DFT results

According to PBE, AgIn (space group P4/mmm) (-0.5% biaxial strain in the (100) plane) has an average DOS within approximately ±0.2 eV of the Fermi level of 0.331 states/eV per atom, an average electron speed at the Fermi level of 11.96 10⁵ m/s, a total energy per atom referenced to zero strain of 0.080 meV/atom and an average in-plane normal stress (+ tensile, − compressive) of -0.112 GPa. According to AM05, hexagonal niobium molybdenum arsenide (NbMoAs2) (space group P-6m2) (+3.6% shear strain between [1-100] and [11-20]) has an average DOS within approximately ±0.2 eV of the Fermi level of 0.699 states/eV per atom, a total energy per atom referenced to zero strain of 4.528 meV/atom and a σ_shear of 2.417 GPa. At the r²SCAN level, body-centered cubic Ta (at 20 GPa) shows an average DOS within approximately ±0.2 eV of the Fermi level of 1.149 states/eV per atom, an average electron speed at the Fermi level of 6.855 10⁵ m/s, an unscreened plasma energy averaged over polarisation directions of 9.765 eV and an orientationally averaged ρλ figure of merit of 3.957 10⁻¹⁶ Ω m². Measurements on Ta (Im-3m) at ambient pressure find a plasma energy of 6.2 eV. According to GFN1-xTB (tight binding), α-Ti2O3 has an average DOS within approximately ±0.2 eV of the Fermi level of 1.789 states/eV per atom. According to PBE, tetragonal Li-Ca-Mg compound LiCaMg2 (space group P4/mmm) (+3.6% biaxial strain in the (001) plane) has an average DOS within approximately ±0.2 eV of the Fermi level of 0.588 states/eV per atom and an average in-plane normal stress (+ tensile, − compressive) of 1.278 GPa. According to r²SCAN, D019 V3Sn has an average DOS within approximately ±0.2 eV of the Fermi level of 1.161 states/eV per atom. At the LDA level, orthorhombic zirconium nickel silicide (ZrNiSi2) (space group Pmn21) shows an average DOS within approximately ±0.2 eV of the Fermi level of 0.296 states/eV per atom. At the PBE level, hexagonal Pd-In compound Pd2In (space group P63/mmc) (at 6 GPa) shows an average DOS within approximately ±0.2 eV of the Fermi level of 0.351 states/eV per atom. At the PBEsol level, In2ScAlO6 (space group P4/mmm) (on the lattice of Bi2ScAlO6) shows an average DOS within approximately ±0.2 eV of the Fermi level of 0.399 states/eV per atom. According to r²SCAN, tetragonal copper oxide (CuO) (space group P42/mnm) has an average DOS within approximately ±0.2 eV of the Fermi level of 0.989 states/eV per atom. At the LDA level, rhombohedral barium hafnium phosphide (BaHfP2) (space group R-3m) (at 1.5 GPa) shows an average DOS within approximately ±0.2 eV of the Fermi level of 0.202 states/eV per atom and an average electron speed at the Fermi level of 5.825 10⁵ m/s. At the PBE level, trigonal Nb-W-Mo compound NbWMo (space group P3m1) (remark: doubtful: the average over energy may be far from the value at the Fermi level itself, and can even change the other way) shows an average DOS within approximately ±0.2 eV of the Fermi level of 0.491 states/eV per atom.